orthorhombic molybdic anhydride (MoO3) in Pnma, conduction-band electrons / r²SCAN with spin–orbit coupling / Seebeck coefficient at 900 K (doping 1e+18 per cm³) -728 μV/K / Seebeck coefficient at 900 K (doping 1e+19 per cm³) -530 μV/K / Seebeck coefficient at 900 K (doping 1e+20 per cm³) -332 μV/K / Seebeck coefficient at 900 K (doping 1e+21 per cm³) -140 μV/K
cadmium metagermanate ilmenite, holes / r²SCAN with spin–orbit coupling / Seebeck coefficient at 900 K (doping 1e+18 per cm³) 919 μV/K / Seebeck coefficient at 900 K (doping 1e+19 per cm³) 721 μV/K / Seebeck coefficient at 900 K (doping 1e+20 per cm³) 522 μV/K / Seebeck coefficient at 900 K (doping 1e+21 per cm³) 324 μV/K
monoclinic SnCa5S6 in C2/m, holes / r²SCAN with spin–orbit coupling / Seebeck coefficient at 900 K (doping 1e+18 per cm³) 765 μV/K / Seebeck coefficient at 900 K (doping 1e+19 per cm³) 566 μV/K / Seebeck coefficient at 900 K (doping 1e+20 per cm³) 367 μV/K / Seebeck coefficient at 900 K (doping 1e+21 per cm³) 162 μV/K
monoclinic NbGaSrO5 in C2/c, conduction-band electrons / HSE06 with spin–orbit coupling / Seebeck coefficient at 900 K (doping 1e+18 per cm³) -745 μV/K / Seebeck coefficient at 900 K (doping 1e+19 per cm³) -547 μV/K / Seebeck coefficient at 900 K (doping 1e+20 per cm³) -354 μV/K / Seebeck coefficient at 900 K (doping 1e+21 per cm³) -185 μV/K
monoclinic titanium trisulphide (TiS3) in P21/m, holes / r²SCAN with spin–orbit coupling (remark: The undoped crystal's own electrons and holes change the coefficient by 10 μV/K or more up to 10¹⁹ per cm³ at 600 K and up to 10¹⁹ at 900 K, and the second set's often at heavier doping and lower temperature too. Those values hang on the gap, and on giving electrons and holes the same relaxation time. r2SCAN usually makes a gap too narrow. HSE06 gives these bands a gap of 1.08 eV) / Seebeck coefficient at 900 K (doping 1e+18 per cm³) 62 μV/K / Seebeck coefficient at 900 K (doping 1e+19 per cm³) 218 μV/K / Seebeck coefficient at 900 K (doping 1e+20 per cm³) 275 μV/K / Seebeck coefficient at 900 K (doping 1e+21 per cm³) 127 μV/K
Bi2OSe2 in Cmc21, electrons / HSE06 with spin–orbit coupling / Seebeck coefficient at 900 K (doping 1e+18 per cm³) -427 μV/K / Seebeck coefficient at 900 K (doping 1e+19 per cm³) -285 μV/K / Seebeck coefficient at 900 K (doping 1e+20 per cm³) -138 μV/K
PrAgSn in P63mc, holes / HSE06 / Seebeck coefficient at 900 K (doping 1e+18 per cm³) -27 μV/K / Seebeck coefficient at 900 K (doping 1e+19 per cm³) -26 μV/K / Seebeck coefficient at 900 K (doping 1e+20 per cm³) -21 μV/K / Seebeck coefficient at 900 K (doping 1e+21 per cm³) 36 μV/K
trigonal ScSiTe3 in P-31m, conduction-band electrons / HSE06 with spin–orbit coupling / Seebeck coefficient at 900 K (doping 1e+18 per cm³) -537 μV/K / Seebeck coefficient at 900 K (doping 1e+19 per cm³) -478 μV/K / Seebeck coefficient at 900 K (doping 1e+20 per cm³) -284 μV/K / Seebeck coefficient at 900 K (doping 1e+21 per cm³) -105 μV/K
LiCdBO3 in P-6, electrons / HSE06 with spin–orbit coupling / Seebeck coefficient at 900 K (doping 1e+18 per cm³) -546 μV/K / Seebeck coefficient at 900 K (doping 1e+19 per cm³) -349 μV/K / Seebeck coefficient at 900 K (doping 1e+20 per cm³) -165 μV/K
BaSn2S3 in P21/m, electrons / r²SCAN with spin–orbit coupling / Seebeck coefficient at 900 K (doping 1e+18 per cm³) -624 μV/K / Seebeck coefficient at 900 K (doping 1e+19 per cm³) -426 μV/K / Seebeck coefficient at 900 K (doping 1e+20 per cm³) -230 μV/K / Seebeck coefficient at 900 K (doping 1e+21 per cm³) -72 μV/K
hexagonal BiRb3, holes / HSE06 with spin–orbit coupling / Seebeck coefficient at 900 K (doping 1e+18 per cm³) -76 μV/K / Seebeck coefficient at 900 K (doping 1e+19 per cm³) -75 μV/K / Seebeck coefficient at 900 K (doping 1e+20 per cm³) -53 μV/K / Seebeck coefficient at 900 K (doping 1e+21 per cm³) 106 μV/K
scheelite-type sodium rhenate(VII), holes / HSE06 with spin–orbit coupling / Seebeck coefficient at 900 K (doping 1e+18 per cm³) 887 μV/K / Seebeck coefficient at 900 K (doping 1e+19 per cm³) 688 μV/K / Seebeck coefficient at 900 K (doping 1e+20 per cm³) 490 μV/K / Seebeck coefficient at 900 K (doping 1e+21 per cm³) 296 μV/K
monoclinic lithium tetrabromogallate (LiGaBr4) in P21/c, conduction-band electrons / r²SCAN with spin–orbit coupling / Seebeck coefficient at 900 K (doping 1e+18 per cm³) -620 μV/K / Seebeck coefficient at 900 K (doping 1e+19 per cm³) -423 μV/K / Seebeck coefficient at 900 K (doping 1e+20 per cm³) -238 μV/K / Seebeck coefficient at 900 K (doping 1e+21 per cm³) -104 μV/K
orthorhombic AgLaBaTe2S in Cmcm, conduction-band electrons / r²SCAN with spin–orbit coupling / Seebeck coefficient at 900 K (doping 1e+18 per cm³) -570 μV/K / Seebeck coefficient at 900 K (doping 1e+19 per cm³) -376 μV/K / Seebeck coefficient at 900 K (doping 1e+20 per cm³) -190 μV/K / Seebeck coefficient at 900 K (doping 1e+21 per cm³) -63 μV/K
hexagonal trilithium nitride (Li3N) in P6/mmm, holes / HSE06 with spin–orbit coupling / Seebeck coefficient at 900 K (doping 1e+18 per cm³) 776 μV/K / Seebeck coefficient at 900 K (doping 1e+19 per cm³) 578 μV/K / Seebeck coefficient at 900 K (doping 1e+20 per cm³) 381 μV/K / Seebeck coefficient at 900 K (doping 1e+21 per cm³) 196 μV/K
rhombohedral AlZnAsS in R3m, holes / r²SCAN with spin–orbit coupling / Seebeck coefficient at 900 K (doping 1e+18 per cm³) 643 μV/K / Seebeck coefficient at 900 K (doping 1e+19 per cm³) 446 μV/K / Seebeck coefficient at 900 K (doping 1e+20 per cm³) 261 μV/K / Seebeck coefficient at 900 K (doping 1e+21 per cm³) 111 μV/K
orthorhombic AlBi3O6 in Cmc21, holes / r²SCAN with spin–orbit coupling / Seebeck coefficient at 900 K (doping 1e+18 per cm³) 842 μV/K / Seebeck coefficient at 900 K (doping 1e+19 per cm³) 644 μV/K / Seebeck coefficient at 900 K (doping 1e+20 per cm³) 446 μV/K / Seebeck coefficient at 900 K (doping 1e+21 per cm³) 250 μV/K
matlockite-type barium hydride chloride, conduction-band electrons / r²SCAN with spin–orbit coupling / Seebeck coefficient at 900 K (doping 1e+18 per cm³) -563 μV/K / Seebeck coefficient at 900 K (doping 1e+19 per cm³) -366 μV/K / Seebeck coefficient at 900 K (doping 1e+20 per cm³) -179 μV/K
elpasolite BiNaCs2F6, conduction-band electrons / r²SCAN with spin–orbit coupling / Seebeck coefficient at 900 K (doping 1e+18 per cm³) -722 μV/K / Seebeck coefficient at 900 K (doping 1e+19 per cm³) -523 μV/K / Seebeck coefficient at 900 K (doping 1e+20 per cm³) -326 μV/K / Seebeck coefficient at 900 K (doping 1e+21 per cm³) -136 μV/K
orthorhombic silicon(IV) oxide (SiO2) in Ibam, holes / HSE06 with spin–orbit coupling / Seebeck coefficient at 900 K (doping 1e+18 per cm³) 858 μV/K / Seebeck coefficient at 900 K (doping 1e+19 per cm³) 660 μV/K / Seebeck coefficient at 900 K (doping 1e+20 per cm³) 461 μV/K / Seebeck coefficient at 900 K (doping 1e+21 per cm³) 262 μV/K
tetragonal Bi2Ca2Sr2S in I4/mmm, holes / r²SCAN with spin–orbit coupling (remark: The undoped crystal's own electrons and holes change the coefficient by 10 μV/K or more up to 10¹⁸ per cm³ at 900 K, and the second set's often at heavier doping and lower temperature too. Those values hang on the gap, and on giving electrons and holes the same relaxation time. r2SCAN usually makes a gap too narrow) / Seebeck coefficient at 900 K (doping 1e+18 per cm³) 316 μV/K / Seebeck coefficient at 900 K (doping 1e+19 per cm³) 351 μV/K / Seebeck coefficient at 900 K (doping 1e+20 per cm³) 182 μV/K / Seebeck coefficient at 900 K (doping 1e+21 per cm³) 50 μV/K
orthorhombic calcium titanium sulfide (CaTiS3) in Pnma, holes / r²SCAN with spin–orbit coupling (remark: The undoped crystal's own electrons and holes change the coefficient by 10 μV/K or more up to 10¹⁸ per cm³ at 600 K and up to 10¹⁹ at 900 K, and the second set's often at heavier doping and lower temperature too. Those values, of which some even have their sign reversed, hang on the gap, and on giving electrons and holes the same relaxation time. r2SCAN usually makes a gap too narrow. HSE06 gives these bands a gap of 1.00 eV) / Seebeck coefficient at 900 K (doping 1e+18 per cm³) -37 μV/K / Seebeck coefficient at 900 K (doping 1e+19 per cm³) 218 μV/K / Seebeck coefficient at 900 K (doping 1e+20 per cm³) 248 μV/K / Seebeck coefficient at 900 K (doping 1e+21 per cm³) 126 μV/K
orthorhombic AuAg2PS4 in Fmm2, holes / HSE06 with spin–orbit coupling / Seebeck coefficient at 900 K (doping 1e+18 per cm³) 738 μV/K / Seebeck coefficient at 900 K (doping 1e+19 per cm³) 540 μV/K / Seebeck coefficient at 900 K (doping 1e+20 per cm³) 345 μV/K / Seebeck coefficient at 900 K (doping 1e+21 per cm³) 168 μV/K
rhombohedral As2TeSe2 in R-3m, conduction-band electrons / r²SCAN with spin–orbit coupling (remark: The undoped crystal's own electrons and holes change the coefficient by 10 μV/K or more up to 10¹⁹ per cm³ at 600 K and up to 10¹⁹ at 900 K, and the second set's often at heavier doping and lower temperature too. Those values hang on the gap, and on giving electrons and holes the same relaxation time. r2SCAN usually makes a gap too narrow. HSE06 gives these bands a gap of 0.52 eV) / Seebeck coefficient at 900 K (doping 1e+18 per cm³) -117 μV/K / Seebeck coefficient at 900 K (doping 1e+19 per cm³) -174 μV/K / Seebeck coefficient at 900 K (doping 1e+20 per cm³) -213 μV/K / Seebeck coefficient at 900 K (doping 1e+21 per cm³) -106 μV/K
orthorhombic ordered AgSn0.5Si0.5S2 in Pmn21, conduction-band electrons / HSE06 with spin–orbit coupling / Seebeck coefficient at 900 K (doping 1e+18 per cm³) -684 μV/K / Seebeck coefficient at 900 K (doping 1e+19 per cm³) -486 μV/K / Seebeck coefficient at 900 K (doping 1e+20 per cm³) -291 μV/K / Seebeck coefficient at 900 K (doping 1e+21 per cm³) -121 μV/K
SnGeTe2 in R3m, holes / HSE06 with spin–orbit coupling / Seebeck coefficient at 900 K (doping 1e+18 per cm³) -91 μV/K / Seebeck coefficient at 900 K (doping 1e+19 per cm³) -70 μV/K / Seebeck coefficient at 900 K (doping 1e+20 per cm³) 84 μV/K
CaVF7 in P21/m, holes / r²SCAN with spin–orbit coupling (remark: The holes are so heavy that they may hop rather than move in bands, which the calculation assumes) / Seebeck coefficient at 900 K (doping 1e+18 per cm³) 880 μV/K / Seebeck coefficient at 900 K (doping 1e+19 per cm³) 681 μV/K / Seebeck coefficient at 900 K (doping 1e+20 per cm³) 483 μV/K / Seebeck coefficient at 900 K (doping 1e+21 per cm³) 285 μV/K
thortveitite-type In2Ge2O7 in C2/m, electrons / HSE06 with spin–orbit coupling / Seebeck coefficient at 900 K (doping 1e+18 per cm³) -474 μV/K / Seebeck coefficient at 900 K (doping 1e+19 per cm³) -280 μV/K / Seebeck coefficient at 900 K (doping 1e+20 per cm³) -112 μV/K
rhombohedral Zn4KSb3O12 in R3, conduction-band electrons / HSE06 with spin–orbit coupling / Seebeck coefficient at 900 K (doping 1e+18 per cm³) -482 μV/K / Seebeck coefficient at 900 K (doping 1e+19 per cm³) -288 μV/K / Seebeck coefficient at 900 K (doping 1e+20 per cm³) -117 μV/K
cubic RhScTe in F-43m, holes / HSE06 with spin–orbit coupling / Seebeck coefficient at 900 K (doping 1e+18 per cm³) 499 μV/K / Seebeck coefficient at 900 K (doping 1e+19 per cm³) 371 μV/K / Seebeck coefficient at 900 K (doping 1e+20 per cm³) 194 μV/K / Seebeck coefficient at 900 K (doping 1e+21 per cm³) 81 μV/K
cubic rubidium hexabromotellurate(IV), holes / HSE06 with spin–orbit coupling / Seebeck coefficient at 900 K (doping 1e+18 per cm³) 750 μV/K / Seebeck coefficient at 900 K (doping 1e+19 per cm³) 552 μV/K / Seebeck coefficient at 900 K (doping 1e+20 per cm³) 353 μV/K / Seebeck coefficient at 900 K (doping 1e+21 per cm³) 147 μV/K
chalcopyrite CdGeP2 in I-42d, holes / r²SCAN with spin–orbit coupling / Seebeck coefficient at 900 K (doping 1e+18 per cm³) 659 μV/K / Seebeck coefficient at 900 K (doping 1e+19 per cm³) 463 μV/K / Seebeck coefficient at 900 K (doping 1e+20 per cm³) 279 μV/K / Seebeck coefficient at 900 K (doping 1e+21 per cm³) 131 μV/K